Simulation summary

Y5GeTe4 (001) surface (I4/m), film thickness 9.0 Å by HSEsol -> density of states within about 0.2 eV of the Fermi energy 0.384 states/eV per atom
MnP-type WP (Pnma), (110) surface, 8.4 Å film by rev-vdW-DF2 -> density of states within about 0.2 eV of the Fermi energy 0.585 states/eV per atom